Computed values

Within r2SCAN+rVV10, the reaction C3H4F3S* → C3H3F3 + S* + H* at a full inhibitor layer of CF3C2H4SH (bound by CF3C2H4SH + OH* → C3H4SF3* + H2O; 3.3 per nm²) on amorphous HfO2 with 6.7 OH per nm² (1.19 nm² cell) (remark: one patch of a glass that a learned potential made) is found to have a Bader charge of the reacting O atom at the transition state of -1.34 e, a Bader charge of the reacting S atom at the transition state of -0.95 e and a Bader charge of the reacting H atom at the transition state of 0.56 e.

The reaction O-H* + Ru(PhEt)(Et-chd) → O-Ru(Et-chd)(PhEt·H)* (Ru(PhEt)(Et-chd) = (1-ethyl-1,4-cyclohexadiene)(ethylbenzene)ruthenium) on (101) surface of α-cristobalite SiO2 with 4.9 single Si-OH groups per nm² (simulation cell cross-section 1.63 nm²) was studied in r2SCAN+rVV10, where its Bader charge of the reacting O atom at the transition state equals -1.46 e, its Bader charge of the reacting H atom at the transition state equals 0.41 e, its Bader charge of the reacting Ru atom at the transition state equals 0.78 e and its Bader charge of the reacting C atom at the transition state equals -0.12 e.